Computed values

PET-OMAD-S+D3(BJ) (machine-learned potential) predicts that CdI2-type SnSe₂ (ε_biax = +1.2% in the (0001) plane) (remark: doubtful: it relaxed to a cell whose proportions differ from the given one's by over 8%) has a lowest optical phonon at the zone centre (negative if imaginary) of 148.6 cm⁻¹.

GGA-PBE predicts that Pb₂OF₅ (C2/m, no. 12) has a mean electron mass of 0.46 electron masses.

GGA-PBE gives PbMgCdSn₂S₅ (Fmm2, no. 42) (I4mm configuration, 0% heteroatomic pairs) a volume of 23.6 Å³ per atom.

DFT-LDA predicts that Cs₆OI₄ (R-3c, no. 167) has an energy of formation of -1.88 eV per atom.